{"compound": "OH-terminated amorphous Al2O3 (7.2 OH nm⁻²)", "system": "reaction PH2(tBu) → PH(tBu)* + H* (PH2(tBu) = (tert-butyl)phosphine), 10 Pa gas pressure, 1.11 nm² cell", "method": "transition-state theory on r2SCAN+rVV10", "remark": "this method missed its lab check on sticking probabilities; one patch of a glass that a learned potential made; the product can fall back, so it assumes a further step that takes 1 s; the slab has a lower form; with estimated vibrations", "log10 of the net turnover frequency in s⁻¹ at 150 °C, neglecting competing reactions": -30.3, "log10 of the net turnover frequency in s⁻¹ at 250 °C, neglecting competing reactions": -27.0, "log10 of the net turnover frequency in s⁻¹ at 350 °C, neglecting competing reactions": -24.8, "log10 of the net turnover frequency in s⁻¹ at 450 °C, neglecting competing reactions": -23.2}
{"compound": "clean NiAl(110)", "system": "reaction HfCl4 → HfCl3* + Cl* at a full inhibitor layer of aniline (bound by aniline → C6H6N* + ½ H2; 4.3 per nm²), less one molecule per cell,, 10 Pa gas pressure, 0.92 nm² cell", "method": "transition-state theory on rev-vdW-DF2//r2SCAN+rVV10", "remark": "not checked against measurements; from a constrained structure, not a true saddle; the product can fall back, so it assumes a further step that takes 1 s; the top may be a constrained point on the way into the layer; with estimated vibrations", "log10 of the net turnover frequency in s⁻¹ at 150 °C, neglecting competing reactions": -8.5, "log10 of the net turnover frequency in s⁻¹ at 250 °C, neglecting competing reactions": -9.3, "log10 of the net turnover frequency in s⁻¹ at 350 °C, neglecting competing reactions": -9.8}